We ran PBEsol on Pd_3 cluster on graphene (before reaction with the surface) (remark: the same calculation in r2SCAN+rVV10 missed its lab check) and found that its energy of the heaped or upright form less the flat-lying form is 0.27 eV. We ran rev-vdW-DF2 on a 3-atom Ni cluster on monolayer WS2 (unreacted with the surface) (remark: the same calculation in r2SCAN+rVV10 missed its lab check) and found that its energy of the heaped or upright form less the flat-lying form is 1.02 eV. When 4-atom titanium cluster on the (110) surface of molybdenum (before reaction with the surface) is calculated with PBEsol (remark: the same calculation in r2SCAN+rVV10 missed its lab check), the energy of the heaped or upright form less the flat-lying form is 3.18 eV. We ran r²SCAN+rVV10 on a 3-atom Pd cluster on W(110) (unreacted with the surface) (remark: this method missed its lab check) and found that its energy of the heaped or upright form less the flat-lying form is 2.80 eV. We ran r²SCAN+rVV10 on a 3-atom Pt cluster on Si(111), with one CH3 on each top Si atom (unreacted with the surface) (remark: this method missed its lab check; may include a change of the surface itself; a lower flat form between the capping groups may have been missed; rests on an intact structure that is metastable against reacting with the surface) and found that its energy of the heaped or upright form less the flat-lying form is -1.93 eV. When a 3-atom Ti cluster on bare MgO(100) (unreacted with the surface) is calculated with PBEsol (remark: the same calculation in r2SCAN+rVV10 missed its lab check), the energy of the heaped or upright form less the flat-lying form is 0.90 eV. We ran RPBE on a 3-atom Au cluster on Ru(0001), with a full layer of H in fcc hollows (before reaction with the surface) (remark: the same calculation in r2SCAN+rVV10 missed its lab check) and found that its energy of the heaped or upright form less the flat-lying form is -0.52 eV. When a 6-atom Mo cluster on TiN(111) capped by 1 ML NH occupying the N sites of the following layer (before reaction with the surface) is calculated with PBEsol (remark: the same calculation in r2SCAN+rVV10 missed its lab check; rests on an intact structure that is metastable against reacting with the surface; an idealized termination), the energy of the heaped or upright form less the flat-lying form is -4.65 eV. We ran r²SCAN+rVV10 on an adsorbed silver cluster of 5 atoms on single-layer WSe2 (before reaction with the surface) (remark: this method missed its lab check; the program warned about an electronic state; the flat form isn't level) and found that its energy of the heaped or upright form less the flat-lying form is 0.03 eV. When a 3-atom Mn cluster on the bare m-HfO2(-111) surface (before reaction with the surface) is calculated with r²SCAN+rVV10 (remark: this method missed its lab check), the energy of the heaped or upright form less the flat-lying form is 0.73 eV. We ran rev-vdW-DF2 on a 5-atom Mo cluster on β-Si3N4(10-10) with 4.5 NH2 and 4.5 NH per nm² (unreacted with the surface) (remark: the same calculation in r2SCAN+rVV10 missed its lab check; the flat form isn't level) and found that its energy of the heaped or upright form less the flat-lying form is -2.16 eV. When tungsten cluster (3 atoms) on SiO2 (α-cristobalite, (101) surface, 4.9 Si-CH3 per nm²) (before reaction with the surface) is calculated with r²SCAN+rVV10 (remark: this method missed its lab check; rests on an intact structure that is metastable against reacting with the surface; the flat form isn't level), the energy of the heaped or upright form less the flat-lying form is -0.34 eV. When a 3-atom W cluster on hydroxylated α-Al2O3(0001), with 15.3 bridging OH per nm² (unreacted with the surface) is calculated with r²SCAN+rVV10 (remark: this method missed its lab check; rests on an intact structure that is metastable against reacting with the surface; the flat form isn't level), the energy of the heaped or upright form less the flat-lying form is 0.07 eV. When Ru_4 cluster on the clean W-terminated WC(0001) surface (before reaction with the surface) is calculated with r²SCAN+rVV10 (remark: this method missed its lab check; a larger cell may hold a lower, longer shape), the energy of the heaped or upright form less the flat-lying form is 2.34 eV. When Mo_6/α-MoO3(010) (clean surface) (before reaction with the surface) is calculated with r²SCAN+rVV10 (remark: this method missed its lab check; an atom lies within the surface; a larger cell may hold a lower, longer shape; the flat form isn't level), the energy of the heaped or upright form less the flat-lying form is -1.66 eV. When platinum cluster (n = 3) on a bare AlN(10-10) substrate (before reaction with the surface) is calculated with r²SCAN+rVV10 (remark: this method missed its lab check), the energy of the heaped or upright form less the flat-lying form is 0.86 eV.